Compound	Space group	Theory	Result
EuIrIn4	Pmma	DFT (r2SCAN)	europium 5d occupation number per atom 1.7; occupied Eu 5d band centre relative to EF -2.77 eV; europium 4f occupation number per atom 6.9; occupied Eu 4f band centre relative to EF -0.34 eV; iridium 5d occupation number per atom 8.1; occupied Ir 5d band centre relative to EF -2.63 eV
Na2CeThTe4	No. 10	r2SCAN+rVV10	tellurium 5s occupation number per atom 1.7; occupied Te 5s band centre relative to EF -11.84 eV; tellurium 5p occupation number per atom 4.7; occupied Te 5p band centre relative to EF -3.45 eV